With r2SCAN, we obtain for GaNbTa in I4mm, no. 107 a lattice constant a of 3.420 Å, a lattice constant c of 8.751 Å, a density of 11.15 g/cm³, a mean distance to the nearest neighbour of 2.817 Å and a mean distance from Ta to its 10 nearest neighbours of 2.844 Å. With HSEsol, we obtain for CuPdTe2Se2 in P2/m, no. 10 (superlattice with a 1 + 1 repeat) a volume of 20.8 Å³ per atom. Calculations on Co4NbMn in F-43m, no. 216 (superlattice with a 1 + 1 repeat) with MACE-MPA-0 (machine-learned potential) yield a bulk modulus of 167 GPa. Calculations on IrRuLaAsSi in P4mm, no. 99 (superlattice with a 2 + 2 repeat) with PBEsol yield a density of states within about 0.4 eV of the Fermi level of 0.484 states/eV per atom. Calculations on TaMoRh2 in P4/mmm (4 + 4 superlattice) with PBEsol yield a volume of 14.8 Å³ per atom. With BLYP, we obtain for AlScCu2O4 in R-3m, no. 166 (superlattice with a 1 + 1 repeat) a shear modulus (Hill average) of 52.17 GPa, a Young's modulus (Hill average) of 138.2 GPa, an elastic constant C11 of 192.1 GPa, an elastic constant C12 of 66.10 GPa, an elastic constant C13 of 82.80 GPa and an elastic constant C33 of 410.1 GPa. As measured, YNi2B2C (I4/mmm) has a band gap of 0 eV (a metal, no gap). Calculations on yttrium nickel borocarbide (YNi2B2C) in I4/mmm, no. 139 with LDA yield a theoretical band gap of 0.00 eV. Calculations on AlInZr2 in Cmmm, no. 65 with MACE-MPA-0 (machine-learned potential) yield a volume of 20.8 Å³ per atom. Calculations on K2FeRuO6 in Fm-3m (1 + 1 superlattice) with BLYP+SOC yield a density of states within about 0.4 eV of the Fermi level of 0.483 states/eV per atom, a largest spin moment on one atom of 3.385 μB and a largest orbital moment on one atom, in size of 0.041 μB. Calculations on CoCuF4 in Cmmm (1 + 1 superlattice) with vdW-DF-cx (remark: doubtful: it includes the strain energy of another functional's geometry) yield a formation energy of -1.66 eV per atom. With PBEsol, we obtain for ZnSc2S in Cmcm, no. 63 a density of states within about 0.4 eV of the Fermi level of 0.618 states/eV per atom. Calculations on PtSrSi2Ge in I4mm, no. 107 with PBEsol yield an elastic Debye temperature of 327.4 K.